Calculated properties

## Cp adsorbed on Rh(111) precovered with 9.9 O per nm², simulation cell of 1.01 nm² in the surface plane
rev-vdW-DF2 results
remark: the search may have missed a lower arrangement of the layer
minimum adsorbate–surface C–Rh distance: 2.14 Å
longest C–C bond in the adsorbed species: 1.47 Å